Calculated properties

hybrid DFT (HSE06) predicts that Pb3Nb2HfO9 (P-3m1) has a density of electronic states g(E) within roughly 0.4 eV on either side of the Fermi level of 0.214 states/eV per atom.
DFT (LDA) predicts that Sn4Cd2S3Te3 (P3m1) (on the lattice of Sn4Ge2S3Te3) has a density of electronic states g(E) within roughly 0.4 eV on either side of the Fermi level of 0.185 states/eV per atom.
hybrid DFT (HSE06) predicts that NbGe2 (Pnma) has a density of electronic states g(E) within roughly 0.4 eV on either side of the Fermi level of 0.428 states/eV per atom.
DFT-PBEsol predicts that Ba2SrAl2SnO9 (P-3m1) (+2.25% biaxial strain in the (0001) plane) (remark: doubtful: the average over energy may be far from the value at the Fermi level itself, and can even change the other way) has a density of electronic states g(E) within roughly 0.4 eV on either side of the Fermi level of 0.681 states/eV per atom.
hybrid DFT (HSE06) predicts that Sc4La4Sb3As (Amm2) has a density of electronic states g(E) within roughly 0.4 eV on either side of the Fermi level of 0.718 states/eV per atom.
hybrid DFT (HSE06) gives Fe8Pt6CoPd (P-1) (at 15 GPa) a density of electronic states g(E) within roughly 0.4 eV on either side of the Fermi level of 0.210 states/eV per atom, a near-EF spin polarization of -22.82 % and a largest single-site spin moment (m_max) of 3.527 Bohr magnetons.
AM05 predicts that Mg2Ga (P-62c) (at 4 GPa) (remark: doubtful: the cell's symmetry or starting geometry may have kept it from a lower structure) has a density of electronic states g(E) within roughly 0.4 eV on either side of the Fermi level of 0.330 states/eV per atom.
LDA (VWN) gives GeIn4STe6 (P-3m1) a density of electronic states g(E) within roughly 0.4 eV on either side of the Fermi level of 0.365 states/eV per atom.
DFT (r2SCAN) predicts that Co4Si (I4/m) (spins alternating (001) planes) has a density of electronic states g(E) within roughly 0.4 eV on either side of the Fermi level of 1.349 states/eV per atom, a largest single-site spin moment (m_max) of 0.000 Bohr magnetons and an energy relative to the ferromagnetically initialized state of 198.6 meV per Co atom.
LAK predicts that lacunar spinel V4GaS8 (F-43m) (+1.5% biaxial strain in the (001) plane) has a density of electronic states g(E) within roughly 0.4 eV on either side of the Fermi level of 0.662 states/eV per atom.
DFT (r2SCAN) gives Au2SnBi (P-6m2) (P-6m2 order with 100% unlike pairs) a density of electronic states g(E) within roughly 0.4 eV on either side of the Fermi level of 0.394 states/eV per atom and a relative energy vs. P3m1 ordering of 2.288 meV per atom.
r2SCAN-L gives BaV5O8 (P4/m) (on the lattice of BaNb5O8) a density of electronic states g(E) within roughly 0.4 eV on either side of the Fermi level of 0.354 states/eV per atom.